DFT results

* cyclo[CH2CH2CH2CHCHCH]* → chd* + H* on Ir(100), chd: 1,3-cyclohexadiene: rev-vdW-DF2 C-H distance in the transition state (breaking bond) 1.42 Å, magnitude of the transition state's imaginary frequency (rigid slab) 676 cm-1, net Bader charge on the adsorbate in the transition state -0.07 e, zero-point correction to the forward barrier -0.12 eV
* the reaction EtCpH* → (EtCp)* + H* on Al-terminated NiAl(100), EtCpH: 1-ethylcyclopentadiene: rev-vdW-DF2 C-H distance in the transition state (breaking bond) 1.66 Å, magnitude of the transition state's imaginary frequency (rigid slab) 636 cm-1, net Bader charge on the adsorbate in the transition state -1.54 e, zero-point correction to the forward barrier -0.12 eV
* the reaction Ru(C2H5)Cp(CO)2* → Ru(CH3CH)Cp(CO)2* + H* on Ru(10-15) precovered with 8.9 NH per nm², 1.69 nm² cell: rev-vdW-DF2 C-H distance in the transition state (breaking bond) 1.48 Å, magnitude of the transition state's imaginary frequency (rigid slab) 762 cm-1, net Bader charge on the adsorbate in the transition state -1.10 e, zero-point correction to the forward barrier -0.18 eV
* CH3NCH2* → CH3NCH* + H* on Al/Ru-terminated RuAl(110): rev-vdW-DF2 C-H distance in the transition state (breaking bond) 1.42 Å, magnitude of the transition state's imaginary frequency (rigid slab) 558 cm-1, net Bader charge on the adsorbate in the transition state -0.79 e
* CH3CHCC* → CH3CCC* + H* on Co/Si-terminated CoSi2(110): rev-vdW-DF2 C-H distance in the transition state (breaking bond) 1.74 Å, magnitude of the transition state's imaginary frequency (rigid slab) 649 cm-1, net Bader charge on the adsorbate in the transition state -2.21 e, zero-point correction to the forward barrier -0.17 eV
* reaction Mo((CH3)3CN)2(N(CH3)2)2* → Mo(CH3C(CH2)(CH3)N)((CH3)3CN)(N(CH3)2)2* + H* on Mo(321) precovered with 1.8 (CH3)3CN per nm², slab area 1.67 × 10⁻¹⁴ cm² per cell: rev-vdW-DF2 C-H distance in the transition state (breaking bond) 1.52 Å, magnitude of the transition state's imaginary frequency (rigid slab) 1024 cm-1, net Bader charge on the adsorbate in the transition state -2.01 e, zero-point correction to the forward barrier -0.27 eV
* reaction Cu(Me-amd)* → Cu(CH3NC(CH3)NCH2)* + H* on Al-terminated θ-CuAl2(001) precovered with 2.2 Me-amd per nm², 1.83 nm² cell, Me-amd: N,N'-dimethylacetamidinate: rev-vdW-DF2 (remark: the layer has a lower arrangement that the search missed; the surface itself rearranges; the layer rearranges into a higher form than its reference, and a lower one may exist) C-H distance in the transition state (breaking bond) 2.13 Å, magnitude of the transition state's imaginary frequency (rigid slab) 327 cm-1, net Bader charge on the adsorbate in the transition state -2.17 e, zero-point correction to the forward barrier -0.19 eV
* CH3N* → CH2N* + H* step on a η2-CuAl(001) slab with Al/Cu termination, Miller indices referred to axes b < c < a: rev-vdW-DF2 C-H distance in the transition state (breaking bond) 1.73 Å, magnitude of the transition state's imaginary frequency (rigid slab) 457 cm-1, net Bader charge on the adsorbate in the transition state -1.62 e, zero-point correction to the forward barrier -0.13 eV
* reaction Pt(CH3)3(Cp)* + O* → Pt(CH2)(CH3)2(Cp)* + OH* on Pt(111): rev-vdW-DF2 C-H distance in the transition state (breaking bond) 1.32 Å, H-O distance in the transition state (forming bond) 1.40 Å, magnitude of the transition state's imaginary frequency (rigid slab) 1117 cm-1, net Bader charge on the adsorbate in the transition state -0.22 e, zero-point correction to the forward barrier -0.08 eV
* the reaction CH2CHC* → CHCHC* + H* on Si/Ti-terminated Ti5Si3(0001): rev-vdW-DF2 (remark: the program warned about an electronic state) C-H distance in the transition state (breaking bond) 1.49 Å, magnitude of the transition state's imaginary frequency (rigid slab) 975 cm-1, net Bader charge on the adsorbate in the transition state -2.04 e, zero-point correction to the forward barrier -0.13 eV
* reaction Ni(CH2CHCH2)(Cp)* → Ni(CH2CCH2)(Cp)* + H* on Ni-terminated δ-Ni2Si(100) (axes b < a < c) precovered with 13.4 Si per nm², slab area 1.05 × 10⁻¹⁴ cm² per cell: rev-vdW-DF2 (remark: the surface itself rearranges) C-H distance in the transition state (breaking bond) 1.35 Å, magnitude of the transition state's imaginary frequency (rigid slab) 646 cm-1, net Bader charge on the adsorbate in the transition state -0.79 e, zero-point correction to the forward barrier -0.23 eV
* C2H5* → C2H4* + H* on Si-terminated NiSi2(111) with 15.6 Si/nm² preadsorbed, slab area 1.15 × 10⁻¹⁴ cm² per cell: rev-vdW-DF2 (remark: the barrier may be too high, as the path starts above the reactants' lowest state; the surface itself rearranges) C-H distance in the transition state (breaking bond) 1.85 Å, magnitude of the transition state's imaginary frequency (rigid slab) 510 cm-1, net Bader charge on the adsorbate in the transition state -0.74 e, zero-point correction to the forward barrier -0.19 eV
* elementary step CHCCHC* → CCHCC* + H* on the Si-terminated (210) surface of HfSi (cell with b < c < a): rev-vdW-DF2 C-H distance in the transition state (breaking bond) 1.96 Å, magnitude of the transition state's imaginary frequency (rigid slab) 535 cm-1, net Bader charge on the adsorbate in the transition state -3.16 e, zero-point correction to the forward barrier -0.17 eV
* elementary step cyclo[CH2CH2CHCHCH2CHCHCH]* → cyclo[CH2CHCHCH2CHCHCHCH]* + H* on the Rh(100) surface: rev-vdW-DF2 C-H distance in the transition state (breaking bond) 1.33 Å, magnitude of the transition state's imaginary frequency (rigid slab) 158 cm-1, net Bader charge on the adsorbate in the transition state -0.17 e, zero-point correction to the forward barrier -0.11 eV